Simulation summary

| compound | symmetry | theory | volume per atom [Å³ per atom] |
|---|---|---|---|
| Ti₅Pd | No. 65 | LDA | 15.5 |
| Zr₃Pd | No. 223 | GGA-PBEsol | 19.8 |